Computed values

PBEsol gives Pd7P3 (R-3) a temperature coefficient of resistivity at 300 K of 0.35 % per K, a 77 K resistivity of 14 μΩ·cm, an electrical resistivity ρ at 300 K of a 8 nm wire oriented along the most favourable of the three axes of 91 μΩ·cm, a 300 K current-weighted mean free path of conduction electrons of 3.6 nm, a Drude lifetime τD at T = 300 K of 8.1 fs and a Wiedemann–Franz electronic thermal conductivity at 300 K of 11 W m-1 K-1.
r2SCAN predicts that beta-V2N (P-31m) has a temperature coefficient of resistivity at 300 K of 0.41 % per K, a 77 K resistivity of 3.3 μΩ·cm, an electrical resistivity ρ at 300 K of a 8 nm wire oriented along the most favourable of the three axes of 40 μΩ·cm, a 300 K current-weighted mean free path of conduction electrons of 3.7 nm, a Drude lifetime τD at T = 300 K of 11 fs and a Wiedemann–Franz electronic thermal conductivity at 300 K of 20 W m-1 K-1.
r2SCAN predicts that YAu2 (I4/mmm) has a temperature coefficient of resistivity at 300 K of 0.35 % per K, a 77 K resistivity of 2.3 μΩ·cm, an electrical resistivity ρ at 300 K of a 8 nm wire oriented along the most favourable of the three axes of 23 μΩ·cm, a 300 K current-weighted mean free path of conduction electrons of 15 nm, a Drude lifetime τD at T = 300 K of 18 fs and a Wiedemann–Franz electronic thermal conductivity at 300 K of 67 W m-1 K-1.
r2SCAN gives TiNiIrZn (I-4m2) a temperature coefficient of resistivity at 300 K of 0.37 % per K, a 77 K resistivity of 1.9 μΩ·cm, an electrical resistivity ρ at 300 K of a 8 nm wire oriented along the most favourable of the three axes of 6.1 μΩ·cm, a 300 K current-weighted mean free path of conduction electrons of 10 nm, a Drude lifetime τD at T = 300 K of 19 fs and a Wiedemann–Franz electronic thermal conductivity at 300 K of 60 W m-1 K-1.
r2SCAN predicts that BaSrGa2Si2 (P-3m1) has a temperature coefficient of resistivity at 300 K of 0.34 % per K, a 77 K resistivity of 29 μΩ·cm, an electrical resistivity ρ at 300 K of a 8 nm wire oriented along the most favourable of the three axes of 110 μΩ·cm, a 300 K current-weighted mean free path of conduction electrons of 1.8 nm, a Drude lifetime τD at T = 300 K of 3.0 fs and a Wiedemann–Franz electronic thermal conductivity at 300 K of 5.8 W m-1 K-1.
r2SCAN gives Mg2Rh (I4/mmm) a temperature coefficient of resistivity at 300 K of 0.37 % per K, a 77 K resistivity of 0.94 μΩ·cm, an electrical resistivity ρ at 300 K of a 8 nm wire oriented along the most favourable of the three axes of 17 μΩ·cm, a 300 K current-weighted mean free path of conduction electrons of 23 nm, a Drude lifetime τD at T = 300 K of 26 fs and a Wiedemann–Franz electronic thermal conductivity at 300 K of 120 W m-1 K-1.
r2SCAN predicts that LuNi2Al3 (P6/mmm) has a temperature coefficient of resistivity at 300 K of 0.38 % per K, a 77 K resistivity of 1.9 μΩ·cm, an electrical resistivity ρ at 300 K of a 8 nm wire oriented along the most favourable of the three axes of 18 μΩ·cm, a 300 K current-weighted mean free path of conduction electrons of 13 nm, a Drude lifetime τD at T = 300 K of 19 fs and a Wiedemann–Franz electronic thermal conductivity at 300 K of 51 W m-1 K-1.
r2SCAN predicts that alpha-MgPd3 has a temperature coefficient of resistivity at 300 K of 0.35 % per K, a 77 K resistivity of 3.2 μΩ·cm, an electrical resistivity ρ at 300 K of a 8 nm wire oriented along the most favourable of the three axes of 34 μΩ·cm, a 300 K current-weighted mean free path of conduction electrons of 13 nm, a Drude lifetime τD at T = 300 K of 15 fs and a Wiedemann–Franz electronic thermal conductivity at 300 K of 42 W m-1 K-1.
r2SCAN gives Mg2AgAu4Zn (P4/mmm) a temperature coefficient of resistivity at 300 K of 0.34 % per K, a 77 K resistivity of 1.5 μΩ·cm, an electrical resistivity ρ at 300 K of a 8 nm wire oriented along the most favourable of the three axes of 18 μΩ·cm, a 300 K current-weighted mean free path of conduction electrons of 15 nm, a Drude lifetime τD at T = 300 K of 11 fs and a Wiedemann–Franz electronic thermal conductivity at 300 K of 100 W m-1 K-1.
PBEsol with spin–orbit coupling predicts that Y3Mg3IrCuAl (P-6) has a temperature coefficient of resistivity at 300 K of 0.35 % per K, a 77 K resistivity of 12 μΩ·cm, an electrical resistivity ρ at 300 K of a 8 nm wire oriented along the most favourable of the three axes of 48 μΩ·cm, a 300 K current-weighted mean free path of conduction electrons of 3.9 nm, a Drude lifetime τD at T = 300 K of 7.8 fs and a Wiedemann–Franz electronic thermal conductivity at 300 K of 11 W m-1 K-1.
r2SCAN gives Sc3ZnO (Cmcm) a temperature coefficient of resistivity at 300 K of 0.37 % per K, a 77 K resistivity of 7.2 μΩ·cm, an electrical resistivity ρ at 300 K of a 8 nm wire oriented along the most favourable of the three axes of 33 μΩ·cm, a 300 K current-weighted mean free path of conduction electrons of 5.4 nm, a Drude lifetime τD at T = 300 K of 16 fs and a Wiedemann–Franz electronic thermal conductivity at 300 K of 14 W m-1 K-1.
r2SCAN predicts that La3MgIn2 (P-3m1) has a temperature coefficient of resistivity at 300 K of 0.34 % per K, a 77 K resistivity of 31 μΩ·cm, an electrical resistivity ρ at 300 K of a 8 nm wire oriented along the most favourable of the three axes of 180 μΩ·cm, a 300 K current-weighted mean free path of conduction electrons of 3.8 nm, a Drude lifetime τD at T = 300 K of 8.0 fs and a Wiedemann–Franz electronic thermal conductivity at 300 K of 5.3 W m-1 K-1.
PBEsol with spin–orbit coupling predicts that ThNiIn (P-62m) has a temperature coefficient of resistivity at 300 K of 0.34 % per K, a 77 K resistivity of 12 μΩ·cm, an electrical resistivity ρ at 300 K of a 8 nm wire oriented along the most favourable of the three axes of 51 μΩ·cm, a 300 K current-weighted mean free path of conduction electrons of 5.2 nm, a Drude lifetime τD at T = 300 K of 11 fs and a Wiedemann–Franz electronic thermal conductivity at 300 K of 12 W m-1 K-1.
r2SCAN predicts that Ti5Ru4Rh (P4/mmm) has a temperature coefficient of resistivity at 300 K of 0.38 % per K, a 77 K resistivity of 2.6 μΩ·cm, an electrical resistivity ρ at 300 K of a 8 nm wire oriented along the most favourable of the three axes of 37 μΩ·cm, a 300 K current-weighted mean free path of conduction electrons of 11 nm, a Drude lifetime τD at T = 300 K of 15 fs and a Wiedemann–Franz electronic thermal conductivity at 300 K of 35 W m-1 K-1.
PBEsol with spin–orbit coupling predicts that CaYPt2 (P4/mmm) has a temperature coefficient of resistivity at 300 K of 0.34 % per K, a 77 K resistivity of 1.8 μΩ·cm, an electrical resistivity ρ at 300 K of a 8 nm wire oriented along the most favourable of the three axes of 14 μΩ·cm, a 300 K current-weighted mean free path of conduction electrons of 15 nm, a Drude lifetime τD at T = 300 K of 17 fs and a Wiedemann–Franz electronic thermal conductivity at 300 K of 87 W m-1 K-1.
r2SCAN predicts that La3SnTe2 (Immm) has a temperature coefficient of resistivity at 300 K of 0.35 % per K, a 77 K resistivity of 5.4 μΩ·cm, an electrical resistivity ρ at 300 K of a 8 nm wire oriented along the most favourable of the three axes of 46 μΩ·cm, a 300 K current-weighted mean free path of conduction electrons of 11 nm, a Drude lifetime τD at T = 300 K of 17 fs and a Wiedemann–Franz electronic thermal conductivity at 300 K of 26 W m-1 K-1.
PBEsol with spin–orbit coupling gives HfRuSb (F-43m) a temperature coefficient of resistivity at 300 K of 0.35 % per K, a 77 K resistivity of 8.7 μΩ·cm, an electrical resistivity ρ at 300 K of a 8 nm wire oriented along the most favourable of the three axes of 63 μΩ·cm, a 300 K current-weighted mean free path of conduction electrons of 2.3 nm, a Drude lifetime τD at T = 300 K of 6.1 fs and a Wiedemann–Franz electronic thermal conductivity at 300 K of 15 W m-1 K-1.
r2SCAN gives Mg4RhPtSi2 (P-6m2) a temperature coefficient of resistivity at 300 K of 0.39 % per K, a 77 K resistivity of 0.99 μΩ·cm, an electrical resistivity ρ at 300 K of a 8 nm wire oriented along the most favourable of the three axes of 14 μΩ·cm, a 300 K current-weighted mean free path of conduction electrons of 26 nm, a Drude lifetime τD at T = 300 K of 26 fs and a Wiedemann–Franz electronic thermal conductivity at 300 K of 91 W m-1 K-1.
r2SCAN gives Sr3Ir4Ga4 (I-43m) a temperature coefficient of resistivity at 300 K of 0.35 % per K, a 77 K resistivity of 15 μΩ·cm, an electrical resistivity ρ at 300 K of a 8 nm wire oriented along the most favourable of the three axes of 120 μΩ·cm, a 300 K current-weighted mean free path of conduction electrons of 4.3 nm, a Drude lifetime τD at T = 300 K of 12 fs and a Wiedemann–Franz electronic thermal conductivity at 300 K of 9.4 W m-1 K-1.
r2SCAN gives Ti3TaAl2C2 (P3m1) a temperature coefficient of resistivity at 300 K of 0.43 % per K, a 77 K resistivity of 1.5 μΩ·cm, an electrical resistivity ρ at 300 K of a 8 nm wire oriented along the most favourable of the three axes of 30 μΩ·cm, a 300 K current-weighted mean free path of conduction electrons of 11 nm, a Drude lifetime τD at T = 300 K of 23 fs and a Wiedemann–Franz electronic thermal conductivity at 300 K of 36 W m-1 K-1.
PBEsol with spin–orbit coupling gives Pt2RhSn (P4/mmm) a temperature coefficient of resistivity at 300 K of 0.35 % per K, a 77 K resistivity of 7.4 μΩ·cm, an electrical resistivity ρ at 300 K of a 8 nm wire oriented along the most favourable of the three axes of 45 μΩ·cm, a 300 K current-weighted mean free path of conduction electrons of 4.0 nm, a Drude lifetime τD at T = 300 K of 11 fs and a Wiedemann–Franz electronic thermal conductivity at 300 K of 19 W m-1 K-1.
r2SCAN gives PtSi2 (Pnnm) a temperature coefficient of resistivity at 300 K of 0.38 % per K, a 77 K resistivity of 3.8 μΩ·cm, an electrical resistivity ρ at 300 K of a 8 nm wire oriented along the most favourable of the three axes of 27 μΩ·cm, a 300 K current-weighted mean free path of conduction electrons of 7.6 nm, a Drude lifetime τD at T = 300 K of 11 fs and a Wiedemann–Franz electronic thermal conductivity at 300 K of 27 W m-1 K-1.
PBEsol with spin–orbit coupling predicts that BaPtGe (P213) has a temperature coefficient of resistivity at 300 K of 0.35 % per K, a 77 K resistivity of 8.8 μΩ·cm, an electrical resistivity ρ at 300 K of a 8 nm wire oriented along the most favourable of the three axes of 92 μΩ·cm, a 300 K current-weighted mean free path of conduction electrons of 11 nm, a Drude lifetime τD at T = 300 K of 22 fs and a Wiedemann–Franz electronic thermal conductivity at 300 K of 16 W m-1 K-1.
PBEsol with spin–orbit coupling predicts that Pt2Al3 (P-3m1) has a temperature coefficient of resistivity at 300 K of 0.39 % per K, a 77 K resistivity of 0.93 μΩ·cm, an electrical resistivity ρ at 300 K of a 8 nm wire oriented along the most favourable of the three axes of 21 μΩ·cm, a 300 K current-weighted mean free path of conduction electrons of 26 nm, a Drude lifetime τD at T = 300 K of 26 fs and a Wiedemann–Franz electronic thermal conductivity at 300 K of 110 W m-1 K-1.